First-principles data

According to r2SCAN meta-GGA, WS$_2$ (tungsten disulfide) (space group #157) has an electronic contribution to the dielectric constant of 17.98. Measurements on WS2 (3R, R3m) find an electronic permittivity of 6.8 (along c, 77 K, derived from reflectance at 0.83 um, liquid-nitrogen temperature).
At the r2SCAN meta-GGA level, Bi$_3$LaS$_6$ (space group #14) shows an electronic contribution to the dielectric constant of 10.61.
At the r2SCAN meta-GGA level, CaHF (calcium hydride fluoride) (space group #216) shows an electronic contribution to the dielectric constant of 2.71, a lowest Γ-point optical vibrational wavenumber of 267 cm⁻¹, a wavenumber of the highest vibrational mode at the Brillouin zone center with TO–LO splitting of 1087 cm⁻¹ and a mean polar phonon frequency of 291 cm⁻¹.
At the r2SCAN meta-GGA level, SrS$_4$O$_{13}$ (space group #15) shows an electronic contribution to the dielectric constant of 2.26.